Simulation summary

Crystal; Case; Functional; Result
the second transition state in the aqueous oxidation of the Si-P bond of SiH2(OH)-PH2 (a cluster model of phosphorus-doped silicon) by H2SO5; "3 further explicit waters, etchant at 1 mol/L, its parts already together, multistep oxidation; at this point: 2 H transfers"; B3LYP-D4/C-PCM; "interatomic distance r(Si-P) for the bond to the departing group 2.316 angstrom; imaginary frequency magnitude 742 cm-1"
second intermediate in the aqueous cleavage of the Si-P bond of SiF3-PH2 (a cluster model of phosphorus-doped silicon) by water; "3 further explicit waters, in pure water, associative path; at this point: adduct"; B3LYP-D4/C-PCM; "interatomic distance r(Si-P) for the bond to the departing group 2.265 angstrom; length of the new Si-O bond 1.693 angstrom; ∠(new bond, bond to LG) 119 deg"